First-principles data

* Pb2ZrTiO6 in I4mm, (001) surface: r2SCAN (remark: may be polar) surface energy 1.49 J/m²
* Ti2MoFe4Sn(112) surface in P4/mmm, No. 123: r2SCAN surface energy 2.03 J/m²
* Nb4O5 in Cmmm, (010) surface: r2SCAN surface energy 0.69 J/m²
* Na3BP2O8(10-1) surface in C2/c, No. 15: r2SCAN surface energy 0.61 J/m²
* LaMoN3(010) surface in C2/c, No. 15: r2SCAN surface energy 0.95 J/m²
* Al2IrO6(2-1-14) surface in P-31c, No. 163: r2SCAN surface energy 1.20 J/m²
* Fe3Rh4(311) surface in C2/m, No. 12: r2SCAN surface energy 2.17 J/m²
* tetragonal scheelite BiVO4(112) surface: r2SCAN surface energy 0.52 J/m²
* GaSn4Sb in P63mc, (10-13) surface: r2SCAN+rVV10 surface energy 0.76 J/m²
* BaPd4Sn12(110) surface in Im-3, No. 204: r2SCAN surface energy 0.76 J/m²
* CsBa2Au2Bi in P-3m1, (12-32) surface: r2SCAN+rVV10 surface energy 0.51 J/m²
* L21 Fe2TiGe(111) surface, no spin: r2SCAN (remark: may be polar) surface energy 3.20 J/m²
* ZnBe(SeO4)2(210) surface in P-4, No. 81: r2SCAN surface energy 0.74 J/m²
* B5O3N3(13-1) surface in Cc, No. 9: r2SCAN (remark: may be polar) surface energy 1.43 J/m²
* ScSiO2N(013) surface in Pna21, No. 33: r2SCAN surface energy 1.00 J/m²
* GdSc4Fe5(101) surface in P4/m, No. 83: r2SCAN surface energy 1.25 J/m²
* Ti2N2Se(0001) surface in P63/mmc, No. 194: r2SCAN surface energy 0.54 J/m²
* KBa4B3N6(211) surface in Im-3m, No. 229: r2SCAN surface energy 0.69 J/m²
* BeB12N2(10-14) surface in R-3m, No. 166: r2SCAN (remark: may be polar) surface energy 3.35 J/m²
* Tl2Ni2O7(100) surface in Fd-3m, No. 227, no spin: r2SCAN (remark: may be polar) surface energy 1.54 J/m²
* Cd3InCr8AsSe3S12(010) surface in P1, No. 1: r2SCAN (remark: may be polar) surface energy 0.84 J/m²
* NaCrTe2 in P-3m1, (01-11) surface: r2SCAN surface energy 0.45 J/m²
* Bi2FeMoO7(11-2) surface in Cc, No. 9: r2SCAN+rVV10 (remark: may be polar) surface energy 0.80 J/m²
* YMn4Al8(101) surface in I4/mmm, No. 139: r2SCAN surface energy 1.64 J/m²